Simulation summary

crystal  space group  case  functional  remark  electron affinity [eV]
Y4SnTe4  C2/m  (010) surface, 8.6 Å film  SCAN+rVV10  -  3.8
MgCaF4  -  slab model of the (001) surface, ~8 Å thick, indexed on the ordered crystal's axes, outermost F replaced by Br  r2SCAN  -  2.2
Te2As2Se  -  atomically thin sheet  LDA  -  4.3
Sc2CS(11-20) slab  P6_3/mmc  3.4 Å thick layer  N12  -  2.7
2×2×2 charge-density-wave TiSe2  -  atomically thin sheet, layer count 1  rev-vdW-DF2  -  5.5
AlP  P42/mnm  (001) surface, 15.6 Å film  r2SCAN  -  3.7
ZnGdPO(11-20) slab  R-3m  9.7 Å thick layer  HSE06  -  2.5
ZnBeS2  -  slab model of the (010) surface, ~7 Å thick ({110} of the parent cubic lattice), outermost S replaced by Se  vdW-DF3-opt2  -  3.4
SnCdK2S4(001) slab  I-42m  10.1 Å thick layer  r2SCAN+D3(BJ)  -  5.6
MnScCsBr6(11-20) slab  P312  13.6 Å thick layer  PBEsol  -  3.9
NaF3(11-20) slab  R-3m  3.7 Å thick layer  HLE17  -  8.0
Ga3Al2P5  Imm2  (100) surface, 7.7 Å film  EV93  -  3.7
SnCuScS3(110) slab  Cmc2_1  10.8 Å thick layer  HSE06  -  3.4
PdF4  Cmce  atomically thin sheet, N = 3 layers  HSE06+D3(BJ)  doubtful  9.9
Ge2SeTe(11-20) slab  R3m  8.2 Å thick layer  BLYP  -  3.8
Sn2BaRb2Se4(010) slab  C2/m  8.5 Å thick layer  HSE12  -  2.2
Ca2B2SiO7  P-421m  (100) surface, 7.1 Å film  r2SCAN  -  0.9
IrKF6(11-20) slab  R-3m  11.4 Å thick layer  r2SCAN  -  7.3
K2FrAs(110) slab  Fm-3m  11.7 Å thick layer  HISS  -  1.9
SrO4Cl2  -  atomically thin sheet  WC  -  2.1
MgZnSSe  P63mc  (10-10) surface, 3.5 Å film  HSE06  -  2.7
CrSbSe(001) slab  P2_13  6.3 Å thick layer  HSE06  -  4.9
InAgSeTe(11-20) slab  R3m  6.7 Å thick layer  LDA  -  4.9
ZnMgO2(100) slab  P-4m2  4.9 Å thick layer  PBEsol+D3(BJ)  -  3.5
CdGeBr4  C2/m  atomically thin sheet, layer count 1  rev-vdW-DF2  -  4.1
GaAgMg2Se4(100) slab  I-42m  8.9 Å thick layer  HISS  -  4.5
Ba2AuP  R3m  (11-20) surface, 4.6 Å film  HSE06  -  1.6
KAuS3  C2/c  (001) surface, 13.8 Å film  r2SCAN+D3(BJ)-ATM  -  3.0
AgBaSeF(100) slab  P4/nmm  4.3 Å thick layer  HSE06  -  2.7
Bi4SeTe5(010) slab  C2/m  4.3 Å thick layer  HSE06  -  4.5
BaSbSe2F  P2_1/c  atomically thin sheet, N = 2 layers  rVV10  -  4.8
Y2SSe2(010) slab  Immm  5.6 Å thick layer  WC  -  4.0